Calculated properties

MgHgZn3S5 (R3m, rhombohedral) / PET-MAD-S 1.6 (machine-learned potential) / shear modulus (Hill average): 25.05 GPa / Young's modulus (Hill average): 66.73 GPa / elastic constant C11: 103.0 GPa / elastic constant C12: 47.09 GPa / elastic constant C13: 42.88 GPa / elastic constant C33: 125.4 GPa